RPBE//rev-vdW-DF2 gives the elementary step SiHCl3* → SiHCl2* + Cl* on the Si termination of TaSi2(10-12) at 7.9 nm⁻² Br precoverage (1.53 nm² of surface per periodic cell) (remark: the surface itself rearranges; the layer rearranges into a lower form than its reference; the layer rearranges into a higher form than its reference, and a lower one may exist; the layer has a lower arrangement that the search missed; may include a further rebuilding of the surface; only an estimate, as no saddle converged) a reverse barrier referenced to the products adsorbed separately of 1.06 eV.

optB88-vdW//rev-vdW-DF2 predicts that NH(ads) → H(ads) + N(ads) on Ir(211) at 9.1 nm⁻² NH precoverage (1.09 nm² of surface per periodic cell) (remark: the same calculation in rev-vdW-DF2 missed its lab check on clean surfaces' barriers; the layer rearranges into a higher form than its reference, and a lower one may exist; the barrier may be too high, as the path starts above the reactants' lowest state) has a reverse barrier referenced to the products adsorbed separately of 0.81 eV.

optB88-vdW//rev-vdW-DF2 gives the elementary step CH3CH2I* → CH3CHI* + H* on I-covered Mo(110) with 5.3 preadsorbed I atoms per nm² (1.12 nm² of surface per periodic cell) (remark: the same calculation in rev-vdW-DF2 missed its lab check on clean surfaces' barriers; the layer rearranges into a higher form than its reference, and a lower one may exist; the barrier may be too high, as the path starts above the reactants' lowest state) a reverse barrier referenced to the products adsorbed separately of 0.75 eV.

rev-vdW-DF2 gives the HCOOH* → CHOH* + O* step on ruthenium(0001) carrying 3.1 preadsorbed N,N'-dimethylacetamidinate (Me-amd) ligands per nm² (1.59 nm² cell, Me-amd: N,N'-dimethylacetamidinate) (remark: this method missed its lab check on clean surfaces' barriers; an adsorbed state may be short-lived) a reverse barrier referenced to the products adsorbed separately of 1.47 eV.

r2SCAN+rVV10//rev-vdW-DF2 predicts that the reaction Si3H8* → SiH3SiH2SiH2* + H* on Si-terminated C54-TiSi2(111) precovered with 3.7 N(CH3)2 per nm² (1.36 nm² cell) (remark: the same calculation in rev-vdW-DF2 missed its lab check on clean surfaces' barriers; the layer rearranges into a higher form than its reference, and a lower one may exist; an adsorbed state may be short-lived; the surface itself rearranges) has a reverse barrier referenced to the products adsorbed separately of 1.19 eV.

r2SCAN+rVV10//rev-vdW-DF2 predicts that the reaction Rh(CH2CHCH2)* → Rh* + CH2CHCH2* on Al/Rh-terminated RhAl(110) precovered with 3.0 Cl per nm² (1.01 nm² of surface per periodic cell) (remark: the same calculation in rev-vdW-DF2 missed its lab check on clean surfaces' barriers; DFT didn't follow the whole path) has a reverse barrier referenced to the products adsorbed separately of 1.01 eV and a transition-state energy relative to that on the clean surface, both referenced to the gas phase of 0.10 eV.

r2SCAN+rVV10//rev-vdW-DF2 predicts that the reaction H2O* → OH* + H* on Rh(211) precovered with 1.7 hfac per nm² (1.78 nm² cell, hfac: hexafluoroacetylacetonate) (remark: the same calculation in rev-vdW-DF2 missed its lab check on clean surfaces' barriers; the layer has a lower arrangement that the search missed; counts from the reactant's rearranged layer; the search may have missed a lower arrangement of the layer; the slab's lower magnetic state isn't used) has a reverse barrier referenced to the products adsorbed separately of 1.30 eV.

r2SCAN+rVV10//rev-vdW-DF2 gives the reaction Si3H8* → SiH3SiH2SiH2* + H* on Si-terminated NbSi2(10-12) precovered with 7.8 CH3 per nm² (1.53 nm² cell) (remark: the same calculation in rev-vdW-DF2 missed its lab check on clean surfaces' barriers; the surface itself rearranges; an adsorbed state may be short-lived; may include a further rebuilding of the surface; getting through the layer probably has a higher barrier; the top lies below the separated reactants or products) a reverse barrier referenced to the products adsorbed separately of 0.30 eV.

rev-vdW-DF2 gives the reaction Si2H6* → 2 SiH3* on Si-terminated tetragonal MoSi2(112) precovered with 3.6 (Cp) per nm² (1.65 nm² of surface per periodic cell) (remark: this method missed its lab check on clean surfaces' barriers; the layer rearranges into a higher form than its reference, and a lower one may exist; the barrier may be too high, as the path starts above the reactants' lowest state; the search may have missed a lower arrangement of the layer) a reverse barrier referenced to the products adsorbed separately of 1.86 eV.

rev-vdW-DF2 gives SiH2I2* → SiH2I* + I*, Ni/Si-terminated NiSi(111), 1.9 Me-amd nm⁻² precoverage (1.54 nm² cell, Me-amd: N,N'-dimethylacetamidinate) (remark: this method missed its lab check on clean surfaces' barriers; the layer rearranges into a higher form than its reference, and a lower one may exist; the saddle has no imaginary mode on a rigid slab; the search may have missed a lower arrangement of the layer; the barrier may be too low, as DFT didn't follow the whole path) a reverse barrier referenced to the products adsorbed separately of 1.34 eV.

optB88-vdW//rev-vdW-DF2 gives the dissociation of adsorbed Si2H6 into adsorbed SiH3SiH2 and H on Cl-covered, Si-terminated tetragonal WSi2(112) (8.0 Cl nm⁻²) (1.24 nm² of surface per periodic cell) (remark: the same calculation in rev-vdW-DF2 missed its lab check on clean surfaces' barriers; the surface itself rearranges; the layer rearranges into a lower form than its reference; the layer rearranges into a higher form than its reference, and a lower one may exist; the layer has a lower arrangement that the search missed; the saddle has no imaginary mode on a rigid slab; may include a further rebuilding of the surface) a reverse barrier referenced to the products adsorbed separately of 0.26 eV.

rev-vdW-DF2 gives the reaction SiH3Cl* → SiH2Cl* + H* on Si-terminated MnP-type RhSi(011) (axes b < a < c) precovered with 4.4 PF3 per nm² (1.58 nm² of surface per periodic cell) (remark: this method missed its lab check on clean surfaces' barriers) a reverse barrier referenced to the products adsorbed separately of 0.66 eV.

r2SCAN+rVV10//rev-vdW-DF2 predicts that the reaction Ni(CO)4* → Ni(CO)3* + CO* on Al/Ni-terminated NiAl(110) precovered with 12.8 Al per nm² (0.94 nm² cell) (remark: the same calculation in rev-vdW-DF2 missed its lab check on clean surfaces' barriers; the surface itself rearranges; the saddle has no imaginary mode on a rigid slab) has a reverse barrier referenced to the products adsorbed separately of 0.94 eV.

optB88-vdW//rev-vdW-DF2 predicts that the reaction SiH2I2* → SiHI2* + H* on Si-terminated Mo3Si(110) precovered with 3.0 CO per nm² (1.35 nm² of surface per periodic cell) (remark: the same calculation in rev-vdW-DF2 missed its lab check on clean surfaces' barriers) has a reverse barrier referenced to the products adsorbed separately of 0.46 eV, an energy of the activated complex relative to the reactant in the gas phase of -1.58 eV and a transition-state energy relative to that on the clean surface, both referenced to the gas phase of 0.07 eV.

RPBE//rev-vdW-DF2 predicts that the reaction Si3H8* → SiH3SiH2* + SiH3* on Co/Si-terminated CoSi(100) precovered with 3.4 CO per nm² (1.17 nm² cell) (remark: the barrier may be too low, as DFT didn't follow the whole path) has a reverse barrier referenced to the products adsorbed separately of 2.01 eV, an energy of the activated complex relative to the reactant in the gas phase of -0.40 eV and a transition-state energy relative to that on the clean surface, both referenced to the gas phase of 1.26 eV.

optB88-vdW//rev-vdW-DF2 predicts that the reaction SiH3CH3* → CH3* + SiH3* on Si-terminated IrSi(011) (axes b < a < c) precovered with 4.4 PF3 per nm² (1.57 nm² cell) (remark: the same calculation in rev-vdW-DF2 missed its lab check on clean surfaces' barriers; an adsorbed state may be short-lived) has a reverse barrier referenced to the products adsorbed separately of 2.26 eV.

r2SCAN+rVV10//rev-vdW-DF2 predicts that SiHCl3* dissociating to SiHCl2* and Cl* on δ-Ni2Si(100) (b < a < c), Ni-terminated and precovered with 22.9 Ni/nm² (1.05 nm² of surface per periodic cell) (remark: the same calculation in rev-vdW-DF2 missed its lab check on clean surfaces' barriers; may include the slab's own magnetism; the saddle is mainly another motion than the bond's breaking) has a reverse barrier referenced to the products adsorbed separately of 2.77 eV and an energy of the activated complex relative to the reactant in the gas phase of -0.81 eV.

optB88-vdW//rev-vdW-DF2 predicts that the reaction C2H2* → CHC* + H* on Ru/Si-terminated CsCl-type RuSi(110) precovered with 14.4 Si per nm² (0.97 nm² of surface per periodic cell) (remark: the same calculation in rev-vdW-DF2 missed its lab check on clean surfaces' barriers; an adsorbed state may be short-lived; the surface itself rearranges; the barrier may be too high, as the path starts above the reactants' lowest state; the barrier may be too low, as DFT didn't follow the whole path) has a reverse barrier referenced to the products adsorbed separately of 1.29 eV.

r2SCAN+rVV10//rev-vdW-DF2 gives the reaction Si3H8* → SiH3SiH2* + SiH3* on Si-terminated CoSi2(111) precovered with 5.4 Co per nm² (1.12 nm² cell) (remark: the same calculation in rev-vdW-DF2 missed its lab check on clean surfaces' barriers; may include the slab's own magnetism; the program warned about an electronic state; the path may rise further; only an estimate, as no saddle converged) a reverse barrier referenced to the products adsorbed separately of 3.05 eV.

rev-vdW-DF2 predicts that the reaction CH2N* → HCN* + H* on Al-terminated θ-CuAl2(001) precovered with 8.2 N per nm² (1.46 nm² cell) (remark: this method missed its lab check on clean surfaces' barriers; the surface itself rearranges; the layer rearranges into a higher form than its reference, and a lower one may exist; the layer rearranges into a lower form than its reference; the layer has a lower arrangement that the search missed; the search may have missed a lower arrangement of the layer; may include a further rebuilding of the surface) has a reverse barrier referenced to the products adsorbed separately of 0.43 eV.

r2SCAN+rVV10//rev-vdW-DF2 gives AlH(CH3)2* → AlH(CH3)* + CH3* on Cl-precovered (6.6 nm⁻²) Al/Co-terminated CoAl(110) (0.91 nm² of surface per periodic cell) (remark: the same calculation in rev-vdW-DF2 missed its lab check on clean surfaces' barriers; a bond is so stretched that an adsorbate may be little more than its pieces; an adsorbed state may be short-lived; the barrier may be too high, as the path starts above the reactants' lowest state; the slab's lower magnetic state isn't used; further bonds break past the saddle) a reverse barrier referenced to the products adsorbed separately of 0.70 eV.